First-principles data

According to r²SCAN, a Ga atom (with a share of the trapped electrons; neighbours O at 1.90, 1.92 and 1.96 Å; nearest metal In at 2.70 Å; 2.69 Å from the defect) at interstitial H (charge -1; as a hydroxyl; nearest metals Zn at 2.4 Å, Zn at 2.4 Å, Ga at 2.7 Å, In at 3.0 Å and Zn at 3.4 Å) in low-density amorphous InGaZnO4 (5.24 g/cm³) (remark: not checked against measurements; a learned potential made the glass; metals trap two of the electrons, and in HSE06 such forms are almost never as stable as charge +1; includes a lasting rearrangement of the glass; without the cell's charged background, about 0.2 eV higher per unit of positive charge; with the core hole its sign may differ) has a Ga 1s binding energy shift without final-state effects, relative to the Ga average in the defect-free film of 0.10 eV and an initial-state Ga 1s core-level shift (CLS) from the same atom's binding energy in the pristine structure of 0.24 eV.